DFT results

crystal & symmetry & functional & calculated band gap E$_g$ [eV] \\
\hline
Bi$_2$SnTe$_4$ & R-3m, no. 166 & HSEsol & 0.6 \\